Crystal	Symmetry	Method	Remark	Result
hexagonal Pd<sub>2</sub>Te	P6<sub>3</sub>/mmc, No. 194	MS2	doubtful: it includes the strain energy of another functional's geometry	ΔE<sub>f</sub> -0.29 eV/atom
cubic CoRhAl	F-43m, No. 216	PET-OMat-S (machine-learned potential)	-	longitudinal wave velocity of the polycrystalline aggregate 4.908 km s⁻¹; polycrystalline shear wave velocity 1.710 km s⁻¹; Debye temperature (elastic) 230.9 K